Simulation summary

When the Si–O bond-breaking reaction in H2SO4-assisted aqueous hydrolysis of a low-k organosilicate, modeled by the Si(CH3)3-OSiH3 cluster (associative mechanism, 3 additional explicit waters, preformed etchant complex at 1 mol/L) is calculated with B3LYP-D4/C-PCM (remark: this method missed its lab check), the Gibbs energy rise at 25 °C (between the two points that set ωB97M-V's barrier) is 95.9 kJ/mol.